## GeAs2Te4 (R-3m)
rVV10 results
remark: without LO-TO splitting
highest optical phonon frequency at Γ: 179 cm⁻¹